{"compound": "titanium tantalum carbide (Ti5TaC5)", "space_group": "C2/m, #12", "method": "r²SCAN", "Ti 3d electron count per atom (filled states)": 2.8, "DOS-weighted average of E − EF over occupied Ti 3d states [eV]": -2.93, "Ta 5d electron count per atom (filled states)": 3.7, "C 2p electron count per atom (filled states)": 3.4, "DOS-weighted average of E − EF over occupied C 2p states [eV]": -3.66}
{"compound": "Zr-Ni-Zn compound ZrNi15Zn4", "space_group": "P4/mmm, #123", "method": "r²SCAN", "Drude plasma energy ħΩ_p [eV]": 3.50, "root mean square (RMS) electron velocity on the Fermi surface [×10⁵ m/s]": 2.95, "product of resistivity and mean free path [×10⁻¹⁶ Ω m²]": 14.6, "lowest Drude plasma frequency [eV]": 2.42, "largest principal plasma frequency [eV]": 3.93, "best-axis ρλ [×10⁻¹⁶ Ω m²]": 11.2}
{"compound": "indium gallium fluoride (In2GaF8)", "space_group": "C2/m, #12", "method": "r²SCAN", "average Bader volume of In [Å3]": 12.5, "average Bader volume of Ga [Å3]": 6.7, "average Bader volume of F [Å3]": 13.2}
{"compound": "scandium nickel silicide (Sc3Ni11Si4)", "space_group": "P63/mmc, #194", "method": "r²SCAN", "N(EF) [per eV per atom]": 0.74}
{"compound": "Hf4Co2Ga5", "space_group": "P2/m", "method": "r²SCAN", "PDOS(EF) of hafnium 5d orbitals per eV per atom of Hf": 0.55, "PDOS(EF) of cobalt 3d orbitals per eV per atom of Co": 0.39, "PDOS(EF) of gallium 4s orbitals per eV per atom of Ga": 0.029, "PDOS(EF) of gallium 4p orbitals per eV per atom of Ga": 0.23}
{"compound": "La8ZnGa2", "space_group": "C2/m", "method": "r²SCAN", "CIE L*": 85, "CIE 1976 a* coordinate": 0.00, "yellowness (b*)": 0.00, "chroma in the CIE L*a*b* colour space": 0.00}
{"compound": "Mg-Ag-Sn compound Mg2Ag8Sn", "space_group": "C2/m, #12", "method": "r²SCAN", "ħω_p (intraband, unscreened) [eV]": 6.49, "minimum Drude plasma frequency over polarization directions [eV]": 6.08, "energy of the lowest-lying plasmon [eV]": 8.03, "LSPR quality factor −ε′/ε″ (λ = 633 nm)": 1.7, "solar-weighted absorptance of an optically thick sample [%]": 19, "T_vis of a 10 nm film [%]": 32}
{"compound": "potassium lithium fluoride (K3Li2F7)", "space_group": "P2/m, #10", "method": "r²SCAN", "average Bader volume of K [Å3]": 17.9, "average Bader volume of Li [Å3]": 2.9, "average Bader volume of F [Å3]": 14.9}
{"compound": "Ca-Pd-Au compound Ca2PdAu3", "space_group": "Pmm2, #25", "method": "r²SCAN", "PDOS(EF) of calcium 3d orbitals per eV per atom of Ca": 0.24, "PDOS(EF) of palladium 4d orbitals per eV per atom of Pd": 0.21, "PDOS(EF) of gold 5d orbitals per eV per atom of Au": 0.054}
{"compound": "MnCrNbTe4", "space_group": "Cm", "method": "r²SCAN", "ρ × λ (worst axis) [×10⁻¹⁶ Ω m²]": 305}
{"compound": "niobium indium antimonide (Nb12InSb3)", "space_group": "Pmmm, #47", "method": "r²SCAN", "smallest niobium–niobium separation d_min [Å]": 2.61, "dNN(Nb–Sb) [Å]": 2.95, "dNN(Nb–In) [Å]": 2.96}
{"compound": "ordered Rb0.8K0.2At", "space_group": "Immm, #71", "method": "r2SCAN+rVV10", "average Bader volume of Rb [Å3]": 31.2, "average Bader volume of K [Å3]": 24.4, "average Bader volume of At [Å3]": 71.0}